Computed values

1. a free-standing (110) film of 8 cation layers cut from polar orthorhombic (Pca21) HfO2, polar axis c, with 3 H2O taken up on each face per 36 Å² cell: r²SCAN+rVV10 (remark: this method missed its lab check) surface energy γ (mean of both faces, relative to the crystal and free H2O at 0 K) -0.32 J/m2, E_ads per H₂O on the clean slab (negative if exothermic) -1.816 eV
2. unsupported 8-cation-layer ZrO₂ (111) slab cleaved from the monoclinic P21/c phase, surface oxygen replaced by fluorine (2 F per O), 4 O exchanged per side per 49 Å²: LDA on r²SCAN+rVV10 geometries (remark: not checked against measurements) surface energy γ (mean of both faces, relative to the crystal and free HF and H2O at 0 K) -0.88 J/m2, energy with respect to the bulk monoclinic (P21/c) phase and isolated HF and H₂O molecules at 0 K -168.8 meV per cation, oxygen-to-fluorine substitution energy of the bare film per O replaced by 2 F (reactant HF, byproduct H₂O, negative if favorable) -1.847 eV, magnitude of the vacuum-level step across the film 0.00 eV
3. freestanding corundum-type Ga₂O₃ (α phase, R3̄c) nanosheet with (0001) faces and a thickness of 5 cation layers, indexing cell: 5.0 × 5.0 × 13.4 Å, adsorbates: none: r²SCAN on r²SCAN+rVV10 geometries (remark: not checked against measurements) surface energy γ (mean of both faces) 1.27 J/m2, energy relative to the bulk β (C2/m) phase 369.4 meV per cation, energy of the crystal that it was cut from relative to the bulk β (C2/m) phase 28.6 meV per cation, magnitude of the vacuum-level step across the film 0.00 eV
4. self-supporting (001)-cut sheet of tetragonal anatase (I41/amd) TiO₂ made up of 6 layers of cations, 2×2 cell, with 3 × (O replaced by 2 F) on each face per 57 Å² cell: PBEsol on r²SCAN+rVV10 geometries (remark: not checked against measurements) surface energy γ (mean of both faces, relative to the crystal and free HF and H2O at 0 K) -0.39 J/m2, oxygen-to-fluorine substitution energy of the bare film per O replaced by 2 F (reactant HF, byproduct H₂O, negative if favorable) -1.761 eV, magnitude of the vacuum-level step across the film 0.00 eV
5. polar o-phase (Pca21) Hf₀.₅Zr₀.₅O₂ (100) film with 12 layers of metal ions and vacuum on both sides, Ps along c, interleaved Hf and Zr atomic layers, nothing adsorbed: PBEsol on r²SCAN+rVV10 geometries (remark: not checked against measurements) surface energy γ (mean of both faces) 1.55 J/m2, energy with respect to the bulk monoclinic (P21/c) phase 260.9 meV per cation, total energy of the corresponding bulk phase relative to the bulk m-phase (P21/c) 55.2 meV per cation, electron potential energy in vacuum outside the positive polar surface minus that outside the negative one -0.42 eV
6. free-standing rutile (P42/mnm) SnO₂(100) slab with 2 cation layers, before adsorption: one-shot HSE06 on r²SCAN+rVV10 orbitals and geometries (remark: not checked against measurements) surface energy γ (mean of both faces) 1.33 J/m2, excess energy over the rutile-type (P42/mnm) bulk crystal 1262.9 meV per cation
7. Rh₂Si (Pnma, #62), (111) face, outer planes as cut: Rh/Rh/Rh/Rh at depths of 0.0/0.2/0.4/0.5 Å, axes: 5.5 × 3.9 × 7.4 Å: rev-vdW-DF2 (remark: not checked against measurements) surface energy γ (at mid-range chemical potentials) 2.84 J/m2, surface energy γ (Si-poor limit) 2.63 J/m2, surface energy γ (Si-rich limit) 3.05 J/m2
8. aluminium (Al) (Fm3̄m, #225), (243) face, vicinal to (111), no surface reconstruction: r²SCAN+rVV10 on rescaled PBEsol geometries (remark: not checked against measurements) surface energy γ 1.25 J/m2 [measured: Al (fcc, Fm-3m): mean surface energy 1.14 J/m²]
9. freestanding ZnO thin film with (0001) orientation and 3 cation layers derived from the wurtzite structure (P63mc), 2×2 supercell, 2 OH⁻ adsorbed on the positive surface and as many H⁺ on the negative surface per 36 Å² cell: PBEsol on r²SCAN+rVV10 geometries (remark: not checked against measurements) surface energy γ (mean of both faces, relative to the crystal and free H2O at 0 K) 0.46 J/m2, ΔE vs. bulk WZ (P63mc) + free H₂O at 0 K 173.4 meV per cation
10. Rh (Fm-3m), (301) surface, unreconstructed, vicinal to (100): RPBE on rescaled PBEsol geometries (remark: not checked against measurements) surface energy γ 2.29 J/m2
11. free-standing fluorite (Fm-3m) CeO₂(110) slab with 8 cation layers, relaxed in-plane lattice parameters, as-cut surface areas, clean surfaces: r²SCAN on r²SCAN+rVV10 geometries (remark: not checked against measurements) surface energy γ (mean of both faces) 1.18 J/m2, energy relative to the bulk cubic (fluorite, Fm-3m) phase 383.9 meV per cation, magnitude of the vacuum-level step across the film 0.00 eV
12. unsupported (100) nanosheet of 8 cation layers taken from the Pbcn polymorph of GeO₂ (isostructural with α-PbO₂), indexing cell: 4.3 × 5.3 × 4.8 Å, adsorbates: none: r²SCAN+rVV10 (remark: not checked against measurements) surface energy γ (mean of both faces) 2.10 J/m2, excess energy over the rutile-type (P42/mnm) bulk crystal 516.8 meV per cation, ΔE_bulk of the parent crystal vs. rutile (P42/mnm) 99.7 meV per cation, magnitude of the vacuum-level step across the film 0.00 eV
13. tungsten silicide (WSi₂) (I4/mmm, #139), (101) face, outer planes as cut: Si/Si/W/Si at depths of 0.0/1.0/2.0/3.0 Å, axes: 3.2 × 3.2 × 7.9 Å: rev-vdW-DF2 (remark: not checked against measurements) surface energy γ (at mid-range chemical potentials) 2.69 J/m2, surface energy γ (Si-poor limit) 2.95 J/m2, surface energy γ (Si-rich limit) 2.43 J/m2
14. Al3Sc, (221) surface, L12 structure, unreconstructed, vicinal to (111), lowest-energy edge termination in PBEsol at midway chemical potentials, whose least coordinated atom is Sc with 7 neighbours, with 0.33 more Sc atoms per period than the crystal and its terraces would have: GGA-PBEsol (remark: not checked against measurements) surface energy γ (chemical potentials midway between the pure elements' limits) 1.57 J/m2
15. isolated Al₂O₃(100) slab of 5 cation layers built from the θ phase (C2/m), indexing cell: 11.8 × 2.9 × 5.6 Å, adsorbates: none: PBEsol on r²SCAN+rVV10 geometries (remark: not checked against measurements) surface energy γ (mean of both faces) 1.04 J/m2, energy relative to the bulk α (corundum, R-3c) phase 305.9 meV per cation, energy of the crystal that it was cut from relative to the bulk α (corundum, R-3c) phase 94.7 meV per cation, magnitude of the vacuum-level step across the film 2.46 eV
16. titanium monosilicide (TiSi) (Pnma, #62), (111) face, outer planes as cut: Ti/Si/Ti/Ti at depths of 0.0/0.1/0.4/0.7 Å, axes: 6.5 × 3.6 × 5.0 Å: r²SCAN+rVV10//rev-vdW-DF2 (remark: not checked against measurements) surface energy γ (at mid-range chemical potentials) 2.55 J/m2
17. nickel monosilicide (NiSi) (Pnma, #62), (102) face, outer planes as cut: Si/Si/Ni/Si at depths of 0.0/0.1/0.3/0.4 Å, axes: 5.2 × 3.4 × 5.6 Å: RPBE//rev-vdW-DF2 (remark: not checked against measurements) surface energy γ (at mid-range chemical potentials) 2.00 J/m2
18. ruthenium monosilicide (RuSi) (Pm3̄m, #221), (110) face: RPBE//rev-vdW-DF2 (remark: not checked against measurements) surface energy γ 1.39 J/m2
19. Cu (Fm-3m), (110) surface, unreconstructed: RPBE on rescaled PBEsol geometries (remark: not checked against measurements) surface energy γ 1.30 J/m2 [measured: Cu (Fm-3m): mean surface energy 1.67 J/m² (near melting point)]
20. freestanding (110)-oriented film of rocksalt GaN (Fm-3m, 16 cation layers thick), before adsorption: PBEsol on r²SCAN+rVV10 geometries (remark: not checked against measurements) surface energy γ (mean of both faces) 0.65 J/m2, excess energy over wurtzite bulk (P63mc) 937.0 meV per cation, energy of the crystal that it was cut from relative to the bulk wurtzite (P63mc) phase 873.2 meV per cation, magnitude of the vacuum-level step across the film 0.00 eV
21. tantalum trialuminide (Al₃Ta) (I4/mmm, #139), (110) face, outer planes as cut: Al2/AlTa/Al2/AlTa at depths of 0.0/1.4/2.7/4.1 Å, axes: 3.8 × 3.8 × 8.6 Å: rev-vdW-DF2 (remark: not checked against measurements) surface energy γ (at mid-range chemical potentials) 1.38 J/m2, surface energy γ (Al-poor limit) 1.51 J/m2, surface energy γ (Al-rich limit) 1.25 J/m2
22. molybdenum (Mo) (Im3̄m, #229), (110) face, without surface reconstruction: GGA-PBEsol (remark: not checked against measurements) surface energy γ 3.13 J/m2 [measured: Mo (Im-3m): mean surface energy 1.96 J/m² (solid at melting point)]
23. titanium trialuminide (Al₃Ti) (I4/mmm, #139), (001) face, outer planes as cut: AlTi/Al2/AlTi/Al2 at depths of 0.0/2.2/4.3/6.5 Å, axes: 3.8 × 3.8 × 8.6 Å: r²SCAN+rVV10//rev-vdW-DF2 (remark: not checked against measurements) surface energy γ (at mid-range chemical potentials) 2.54 J/m2